{"compound": "H interstitial near the o-Hf0.5Zr0.5O2(100)/a-Al2O3 interface", "system": "d = 1.4 Å from interface 1 into a-Al2O3, bonding: 1 O (q = +1), 1 Hf + 1 Zr (q = -1)", "method": "DFT-r2SCAN", "remark": "one site in one model; a metastable level in HSE06; the H stays a proton, with its electrons on the stack's own atoms; its depth differs with its charge; the same calculation in HSE06 missed its lab check", "ε(+1/0) − E_VBM (orthorhombic Hf0.5Zr0.5O2) [eV]": 4.41, "ε(0/-1) − E_VBM (orthorhombic Hf0.5Zr0.5O2) [eV]": 2.46}